DFT results

According to PBE0-D3(BJ), gaseous TaF4Br has a molecular dipole moment of 1.07 D, an orbital energy of the HOMO of -9.70 eV, a calculated HOMO-LUMO energy gap of 6.84 eV, an E_ZPVE of 25.8 kJ/mol, a standard molar entropy at 298 K of 381 J/(mol K) and a wavenumber of the strongest IR-active mode in the harmonic approximation of 661 1/cm.